Fe5Ni4Si3 in Imm2 (Imm2 order with 83% unlike pairs) was studied in hybrid DFT (HSE06) (remark: doubtful: it includes the strain energy of another functional's geometry), where its E_rel (reference: Imm2 ordering, 67% unlike pairs) equals 248.4 meV/atom.